Computed values

InGaZnO4 (amorphous, low density, 5.53 g/cm³), O atom (bonded to 1 In, 1 Ga and 1 Zn; 2.56 Å from the defect) at an O vacancy holding two H (charge 0; as two H on metals; the missing O was bonded to 2 In, 1 Ga and 1 Zn; nearest metals Ga at 1.7 Å, Zn at 2.1 Å, In at 2.5 Å, In at 2.8 Å and Ga at 2.9 Å); r2SCAN (remark: not checked against measurements; a learned potential made the glass; with the core hole its sign may differ); O 1s XPS binding energy shift (initial-state approximation) referenced to the mean of all O sites in the defect-free film -0.23 eV; defect-induced initial-state shift in the O 1s binding energy of the same atom 0.02 eV